DFT-r2SCAN run on tetragonal MgNi₂Si₂ (space group No. 139) finished: resistivity–mean free path product along the worst axis = 10.7 ×10⁻¹⁶ Ω m²
DFT-r2SCAN run on tetragonal YRuIrGa₂ (space group No. 119) finished: resistivity–mean free path product along the worst axis = 62.7 ×10⁻¹⁶ Ω m²